According to r2SCAN+rVV10, SiH(NMe2)3 adsorbed on bare Ru(0001) (coverage 0.99 per nm², intact) (remark: at best metastable, as a reacted form is lower in r2SCAN+rVV10) has a shortest bond length between an N atom of the adsorbate and an Ru atom of the surface of 2.23 Å, a largest change in Si–N bond distance upon adsorption of 0.090 Å, a largest change in C–N bond distance upon adsorption of 0.041 Å and a largest change in Si–H bond distance upon adsorption of 0.031 Å.
At the rev-vdW-DF2 level, MeNH2 adsorbed on bare RuAl(110) (coverage 1.00 per nm², intact) shows a shortest bond length between an N atom of the adsorbate and an Ru atom of the surface of 2.23 Å.
At the rev-vdW-DF2 level, SiMe3(NMe2) adsorbed on bare RuO2(110) (coverage 0.85 per nm², intact) (remark: at best metastable, as a reacted form is lower in r2SCAN+rVV10) shows a shortest bond length between an N atom of the adsorbate and an Ru atom of the surface of 2.42 Å.